First-principles data

At the r2SCAN ΔSCF on r2SCAN+rVV10 geometries level, a C atom (in C5HF6O2; bonded to O and 2 C; one of 2 alike) of reacted hexafluoroacetylacetone (enol) (split into C5HF6O2 (on Si) and H (on O)) on SiO$_{2}$ (amorphous, dried, strained and exposed Si, free OH: 1.4/nm²) (coverage 0.69 per nm²) (remark: its lab check passed, but had no case like this; one small patch, and a learned potential made the glass; the surface is metastable, as it has a lower form; other products may be lower) shows a C 1s core-electron binding energy (CEBE) from the adsorbate-free substrate's vacuum level on a scale anchored to one measured line of 293.79 eV.